DFT results

| compound | space group | system | functional | remark | result |
|---|---|---|---|---|---|
| Sc5Si3 | P63/mcm | Sb substitutional on Sc (15-fold site), 1-in-20 replacement | DFT (PBEsol) | - | electronic density of states near the Fermi level (within about 0.4 eV) 0.680 states/eV per atom |
| AgGa3Al | P63mc | - | DFT (PBEsol) | doubtful | electronic density of states near the Fermi level (within about 0.4 eV) 0.332 states/eV per atom |
| CaRu2Zn2B | P4/mmm | neutral B vacancy, 24-atom cell | r2SCAN+SOC | - | electronic density of states near the Fermi level (within about 0.4 eV) 0.780 states/eV per atom |
| ordered Zr0.25Ti0.75PtPd2 | I4/mmm | - | WC | doubtful: the average over energy may be far from the value at the Fermi level itself, and can even change the other way | electronic density of states near the Fermi level (within about 0.4 eV) 0.638 states/eV per atom |
| NbRu2Al | Fm-3m | Pd substitutional on Ru, 1-in-16 replacement | DFT (PBEsol) | - | electronic density of states near the Fermi level (within about 0.4 eV) 0.302 states/eV per atom |
| LaMn4Al8 | C2/m | Zn substituting for Al (10-fold site), 1 in 16 | r2SCAN meta-GGA | not the ground state | electronic density of states near the Fermi level (within about 0.4 eV) 0.508 states/eV per atom; spin polarization around the Fermi energy -40.38 %; total spin moment ms of the cell 23.35 Bohr magnetons; largest local spin magnetic moment μ_spin 3.213 Bohr magnetons |
| MgHfPt14 | P4/mmm | neutral Hf-on-Pt antisite defect (site 1 of 5), supercell size: 32 atoms | r2SCAN+D3(BJ)-ATM | - | electronic density of states near the Fermi level (within about 0.4 eV) 0.921 states/eV per atom |
| MoCuAl10 | P-1 | - | HISS | - | electronic density of states near the Fermi level (within about 0.4 eV) 0.392 states/eV per atom |
| Ta3W13 | Amm2 | Nb substitutional on Ta (next to 2 Ta and 6 W), 1-in-6 replacement | r2SCAN meta-GGA | - | electronic density of states near the Fermi level (within about 0.4 eV) 0.370 states/eV per atom |
| Y2Al3Si2 | C2/m | Hf substitutional on Y, 1-in-8 replacement | r2SCAN+SOC | - | electronic density of states near the Fermi level (within about 0.4 eV) 0.259 states/eV per atom |
| HfAuIn | P-6m2 | Al substitutional on In, 1-in-12 replacement | TM | doubtful | electronic density of states near the Fermi level (within about 0.4 eV) 0.490 states/eV per atom |
| ordered Zr0.5Ti0.5MoC2 | P-1 | Ta substitutional on Zr, 1-in-4 replacement | optPBE-vdW | - | electronic density of states near the Fermi level (within about 0.4 eV) 0.329 states/eV per atom |
| TaPd | P4/nmm | W substitutional on Ta, 1-in-16 replacement | r2SCAN meta-GGA | - | electronic density of states near the Fermi level (within about 0.4 eV) 0.617 states/eV per atom |
| Sc3Ti2N4 | C2/m | - | GAM | - | electronic density of states near the Fermi level (within about 0.4 eV) 0.396 states/eV per atom |
| WTiMo2Se8 | Imm2 | neutral vacant Mo site, supercell size: 24 atoms | SG4 | - | electronic density of states near the Fermi level (within about 0.4 eV) 0.500 states/eV per atom |
| Ta3Bi2S6 | P63/mcm | - | HSE06 hybrid DFT | - | electronic density of states near the Fermi level (within about 0.4 eV) 0.304 states/eV per atom |
| ScMnFeB2 | I-4m2 | neutral interstitial N, supercell size: 25 atoms | DFT (PBEsol) | - | electronic density of states near the Fermi level (within about 0.4 eV) 0.695 states/eV per atom; spin polarization around the Fermi energy 10.75 %; total spin moment ms of the cell 9.406 Bohr magnetons; largest local spin magnetic moment μ_spin 1.173 Bohr magnetons |
| HfZr3MoC5 | R3m | B substitutional on C (site 3 of 5), 1-in-15 replacement | DFT (PBEsol) | - | electronic density of states near the Fermi level (within about 0.4 eV) 0.279 states/eV per atom |
| TiPt4Se5Te5 | P3m1 | - | MVS | - | electronic density of states near the Fermi level (within about 0.4 eV) 0.366 states/eV per atom; spin polarization around the Fermi energy 17.87 %; largest local spin magnetic moment μ_spin 0.212 Bohr magnetons |
| V2CrS6 | P-1 | - | r2SCAN+D3(BJ) | - | electronic density of states near the Fermi level (within about 0.4 eV) 0.339 states/eV per atom; spin polarization around the Fermi energy 72.01 %; largest local spin magnetic moment μ_spin 2.585 Bohr magnetons |
| Ta2PdS6 | C2/m | - | rev-vdW-DF2 | - | electronic density of states near the Fermi level (within about 0.4 eV) 0.129 states/eV per atom |
| Co2ZnGe | P4/mmm | - | DFT (PBEsol) | doubtful: the cells may be in different spin or electronic states, so their differences needn't come from the stated change | electronic density of states near the Fermi level (within about 0.4 eV) 0.615 states/eV per atom |
| Li2CaZrAs4 | P4mm | neutral vacant Zr site, supercell size: 32 atoms | SCAN | - | electronic density of states near the Fermi level (within about 0.4 eV) 0.410 states/eV per atom |
| Mg5Ag4Cu | P4/mmm | neutral vacant Ag site (8-fold site), supercell size: 40 atoms | DFT (PBEsol) | - | electronic density of states near the Fermi level (within about 0.4 eV) 0.293 states/eV per atom |